DFT results

When a MnFeNi₂(1 1 0) slab (Pmmm) (4.2 Å thin film) is calculated with MEAM (force field), the surface formation energy is 1.9 J m⁻².
We ran PBE+D3(BJ) on bismuth substituting for selenium (Bi_Se) (site 3 of 3) in Pt₃SSe₃Te₂ (P3m1) (1/12 substitution) and found that its substitutional energy is 0.3 eV.